Simulation summary

At the HSE06 (partly with r2SCAN force constants) + T-matrix and Boltzmann transport level, tungsten substituting for carbon (W_C) in 4H-SiC (4H, 1×10²⁰ cm⁻³ of neutral W_C(h), relaxed off-center, W_i–V_C-like, isotropic average) (remark: the same calculation in r2SCAN missed its lab check; from a small supercell, whose images affect the defect strongly) shows a 300 K lattice thermal conductivity with phonon MFPs boundary-limited to 20 nm of 20.9 W/m·K, a 300 K lattice thermal conductivity with phonon MFPs boundary-limited to 100 nm of 36.6 W/m·K and a 300 K lattice thermal conductivity with phonon MFPs boundary-limited to 1000 nm of 52.0 W/m·K.